Computed values

SrHfBr2 (space group #164); revTPSS; density of states within about 0.2 eV of the Fermi level: 0.455 states/eV per atom; mean Fermi velocity: 3.055 10⁵ m/s
HfMoCN (space group #160); LDA; density of states within about 0.2 eV of the Fermi level: 0.397 states/eV per atom; mean Fermi velocity: 5.087 10⁵ m/s
Sc6InN7 (space group Immm), -1.5% uniaxial strain along [010]; PET-MAD-S 1.6 (machine-learned potential); volume: 11 Å³ per atom
iron(II) selenide (FeSe) (space group #129), at the lattice parameters of FeS; revTPSS; density of states within about 0.2 eV of the Fermi level: 0.823 states/eV per atom; mean Fermi velocity: 2.370 10⁵ m/s